crystal, symmetry, system, method, remark, result
TiAl, P4/mmm, "B trapped at a vacancy of Al, B next to 8 Ti and 4 Al", RPBE on rescaled r2SCAN geometries, "not checked against measurements; run without spin, though r2SCAN would give the crystal moments", "interstitial B–vacancy binding energy without zero-point correction (positive = attractive) 1.04 eV; trapping energy of interstitial boron at the vacancy (positive if trapping is favourable, including r2SCAN zero-point energy) 1.13 eV"
CuAl₂, #140, "V_Al–B complex, B next to 4 Al and 4 Cu", RPBE on rescaled r2SCAN geometries, not checked against measurements, "interstitial B–vacancy binding energy without zero-point correction (positive = attractive) 0.34 eV; trapping energy of interstitial boron at the vacancy (positive if trapping is favourable, including r2SCAN zero-point energy) 0.36 eV"
NiSi, #62, "V_Si–B complex, B next to 6 Ni and 2 Si", RPBE on rescaled r2SCAN geometries, not checked against measurements, "interstitial B–vacancy binding energy without zero-point correction (positive = attractive) 2.16 eV; trapping energy of interstitial boron at the vacancy (positive if trapping is favourable, including r2SCAN zero-point energy) 2.19 eV"
RuSi, #221, "V_Ru–B complex, B next to 2 Si and 4 Ru, host Si displaced off the lattice sites", PBEsol on rescaled r2SCAN geometries, not checked against measurements, "interstitial B–vacancy binding energy without zero-point correction (positive = attractive) 0.72 eV; trapping energy of interstitial boron at the vacancy (positive if trapping is favourable, including r2SCAN zero-point energy) 0.73 eV"
Ni₃Al, #221, "V_Al–B complex, B next to 8 Ni", r2SCAN meta-GGA, "not checked against measurements; run without spin, though r2SCAN would give the crystal moments", interstitial B–vacancy binding energy without zero-point correction (positive = attractive) 0.51 eV; vacancy trapping energy of interstitial boron with zero-point correction (positive when trapping is favorable) 0.58 eV
TiSi₂, #70, "V_Ti–B complex, B next to 4 Si and 2 Ti", r2SCAN meta-GGA, not checked against measurements, interstitial B–vacancy binding energy without zero-point correction (positive = attractive) 0.34 eV; vacancy trapping energy of interstitial boron with zero-point correction (positive when trapping is favorable) 0.34 eV
Al, #225, "bound vacancy–boron pair, B next to 5 Al", PBEsol on rescaled r2SCAN geometries, not checked against measurements, "interstitial B–vacancy binding energy without zero-point correction (positive = attractive) 0.09 eV; trapping energy of interstitial boron at the vacancy (positive if trapping is favourable, including r2SCAN zero-point energy) 0.10 eV"
Al₃Sc, #221, "V_Al–B complex, B next to 4 Al and 4 Sc", r2SCAN+rVV10 on rescaled r2SCAN geometries, not checked against measurements, "interstitial B–vacancy binding energy without zero-point correction (positive = attractive) 0.87 eV; trapping energy of interstitial boron at the vacancy (positive if trapping is favourable, including r2SCAN zero-point energy) 0.94 eV"
TaN, P-6m2, "B trapped at a vacancy of N, B next to 6 Ta", r2SCAN meta-GGA, not checked against measurements, interstitial B–vacancy binding energy without zero-point correction (positive = attractive) 7.68 eV; vacancy trapping energy of interstitial boron with zero-point correction (positive when trapping is favorable) 7.68 eV
OsAl, Pm-3m, "B trapped at a vacancy of Al, B next to 8 Os and 6 Al", r2SCAN meta-GGA, "not checked against measurements; the lone vacancy reconstructs, with one Os atom moved from its own site to a site of Al", interstitial B–vacancy binding energy without zero-point correction (positive = attractive) 2.03 eV; vacancy trapping energy of interstitial boron with zero-point correction (positive when trapping is favorable) 2.13 eV
Cu, #225, "bound vacancy–boron pair, B next to 12 Cu", r2SCAN meta-GGA, not checked against measurements, interstitial B–vacancy binding energy without zero-point correction (positive = attractive) 1.05 eV; vacancy trapping energy of interstitial boron with zero-point correction (positive when trapping is favorable) 1.15 eV